DFT results

revPBE run on AlPtCoTi (Pmmm) finished: E_f = -0.67 eV per atom
DFT (r2SCAN) run on Ge2ZrNbO6 (Pmm2) finished: E_f = -2.14 eV per atom
PET-MAD-S 1.6 (machine-learned potential) run on HgSrBr3 (R3c) finished: E_f = -1.58 eV per atom
r2SCAN+D3(BJ) run on InBi2SbSe6, two-dimensional (2D) nanosheet (remark: doubtful: it includes the strain energy of another functional's geometry) finished: E_f = -0.40 eV per atom
PET-OMat-S (machine-learned potential) run on Sn2Ni2Cu3Ag (Pmm2) finished: E_f = 0.01 eV per atom
MACE-MPA-0 (machine-learned potential) run on HgMg5O6 (C2/m) finished: E_f = -2.32 eV per atom
PET-MAD-S 1.6 (machine-learned potential) run on PbCd2P2 (P-4m2) finished: E_f = 0.07 eV per atom
PET-OMat-S (machine-learned potential) run on YPdC2 (Amm2) finished: E_f = -0.23 eV per atom
r2SCAN+rVV10 run on TaAl2SbO8 (P2) (remark: doubtful: it includes the strain energy of another functional's geometry) finished: E_f = -2.87 eV per atom
PW91 run on InLiNa2P2 (P-4m2) finished: E_f = -0.50 eV per atom
DFT (r2SCAN) run on Nb2TaZrN4 (P3m1) (remark: doubtful: it includes the strain energy of another functional's geometry) finished: E_f = -1.42 eV per atom
optB88-vdW run on AlB7N6Sb2 (Pm) finished: E_f = -0.57 eV per atom
DFT (r2SCAN) run on CSiO4 (I-4) (remark: doubtful: it includes the strain energy of another functional's geometry) finished: E_f = -1.99 eV per atom
PW91 run on GeHf2C2Sn (P3m1) (remark: doubtful: it includes the strain energy of another functional's geometry) finished: E_f = 0.14 eV per atom
SevenNet-0 (machine-learned potential) run on Al2GaBP4 (P3m1) finished: E_f = -0.36 eV per atom
DFT (r2SCAN) run on Ga2AgCuSe4 (I-4) finished: E_f = -0.55 eV per atom
PET-MAD-S 1.6 (machine-learned potential) run on PbSi4C5 (R3m) finished: E_f = 0.20 eV per atom
DFT (r2SCAN) run on Al3P2As (Imm2) (remark: doubtful: it includes the strain energy of another functional's geometry) finished: E_f = -0.71 eV per atom
PBE+D4 run on Al2B4N3P3 (Cm) (remark: doubtful: it includes the strain energy of another functional's geometry) finished: E_f = -0.55 eV per atom
DFT (PBE) run on Ti2PSn (P63/mmc) (remark: doubtful: it includes the strain energy of another functional's geometry) finished: E_f = -0.79 eV per atom
PET-MAD-S 1.6 (machine-learned potential) run on PtGe2 (Pnnm) finished: E_f = -0.33 eV per atom
SevenNet-0 (machine-learned potential) run on SnZrCaPbO6 (F-43m) finished: E_f = -2.28 eV per atom
PET-OMAD-S (machine-learned potential) run on Al3MoTi4 (Cm) finished: E_f = -0.24 eV per atom
PW91 run on Sb2FeAlO6 (C2/m) (remark: doubtful) finished: E_f = -1.51 eV per atom
DFT (PBE) run on HfCe2O6 (P-3m1) (remark: doubtful: it includes the strain energy of another functional's geometry) finished: E_f = -3.37 eV per atom
DFT (r2SCAN) run on Ti4HfZr3Si8 (Pmm2) (remark: doubtful: it includes the strain energy of another functional's geometry) finished: E_f = -0.50 eV per atom
DFT (PBEsol) run on NbHfS4 (P-4m2) finished: E_f = -1.01 eV per atom
MACE-MPA-0 (machine-learned potential) run on Ag2H2PCl (Pm) (remark: doubtful: it includes the strain energy of another functional's geometry) finished: E_f = 0.05 eV per atom
MACE-MPA-0+D3(BJ) (machine-learned potential) run on TiSnSr2O6 (I4/m) finished: E_f = -2.95 eV per atom
PBE+U run on In3PtGdMg (Pmma) finished: E_f = -0.53 eV per atom
r2SCAN+rVV10 run on Al2GaInS6 (R3) (remark: doubtful: it includes the strain energy of another functional's geometry) finished: E_f = -1.00 eV per atom
rVV10 run on Sn2MgBaO6 (P4/mmm) (remark: doubtful: it includes the strain energy of another functional's geometry) finished: E_f = -2.01 eV per atom